FrRbAg2Te2 in P-3m1, +1.12% shear strain between [11-20] and [1-100]
functional: HSE06
calculated E<sub>g</sub>^dir: 1.174 eV
total energy per atom referenced to zero strain: 0.254 meV per atom
tangential stress: 0.194 GPa

BaCuGaGe<sub>2</sub> in I-4m2, in the unit cell of BaAgGaGe<sub>2</sub>
functional: HSE06
average DOS within approximately ±0.2 eV of the Fermi level: 0.245 states/eV per atom

WMoSiGe<sub>3</sub> in Cm
functional: HSE06
average DOS within approximately ±0.2 eV of the Fermi level: 0.072 states/eV per atom
Voigt–Reuss–Hill shear modulus: 175.2 GPa
isotropic Young's modulus in the Voigt–Reuss–Hill (VRH) scheme: 408.1 GPa
Hill-averaged Poisson ratio: 0.165
v<sub>L</sub> (polycrystal): 6.592 km s⁻¹
transverse sound velocity v<sub>t</sub> of the polycrystalline aggregate: 4.177 km s⁻¹

CaCdCu<sub>4</sub> in F-43m
functional: PBEsol
calculated energy gap: 0.00 eV

Hf<sub>4</sub>V<sub>3</sub>MoGa<sub>4</sub> in I-42m
functional: PET-OMat-S (machine-learned potential)
mean atomic volume: 17.1 Å3/atom

Rb2ScCl5 in P4/mmm
functional: PBEsol
static dielectric constant ε<sub>0</sub>: 9.5

ZrTiSi2 in Amm2
functional: rev-vdW-DF2
formation energy per atom: -0.82 eV per atom

delafossite silver aluminium oxide in R-3m, -0.75% (10-10) biaxial strain
functional: evGW0@PBEsol
calculated E<sub>g</sub>^dir: 3.676 eV

Sc<sub>3</sub>PtIn<sub>2</sub> in P4/mmm
functional: BLYP
formation energy per atom: -0.71 eV per atom

CaSnZnSb<sub>2</sub> in Cmc2<sub>1</sub>
functional: PET-MAD-S 1.6 (machine-learned potential)
remark: doubtful: it relaxed to a cell whose proportions differ from the given one's by over 8%
lowest q = 0 optical phonon frequency ν<sub>opt</sub> (minus sign if imaginary): 43.27 cm⁻¹

YTiRu<sub>2</sub> in P4/mmm
functional: PET-OMat-S (machine-learned potential)
mean atomic volume: 17.1 Å3/atom

KAl<sub>2</sub>NbO<sub>6</sub> in R3
functional: DD-RSH-CAM
calculated E<sub>g</sub>^dir: 6.239 eV